crystal; system; method; result
complex of one HF molecule with a free-standing hexagonal BN monolayer whose pore (one missing six-atom ring) is lined by 6 H atoms, one per rim atom; at the TS for diffusion through the layer; r2SCAN+rVV10; "perpendicular distance d of the centre of mass from the sheet's central plane 0.19 Å; COM-to-defect-center distance projected onto the sheet plane 0.20 Å; acute angle between the line from the molecule's F to its H and the sheet's normal 60 degrees; molecular Bader charge -0.08 e; shortest distance from the molecule's H to the sheet's H 1.26 Å; minimum distance between H of the molecule and B of the sheet 2.15 Å"
lone Cl2 molecule on a substrate-free, pristine SiO2 sheet with the hexagonal bilayer structure; in its well within the opening; r2SCAN+rVV10; "perpendicular distance d of the centre of mass from the sheet's central plane 0.00 Å; acute angle between the molecule's axis and the sheet's normal 0 degrees; molecular Bader charge -0.01 e; minimum distance between Cl of the molecule and O of the sheet 2.92 Å; minimum distance between Cl of the molecule and Si of the sheet 3.12 Å; Cl-Cl bond length in the molecule 1.934 Å"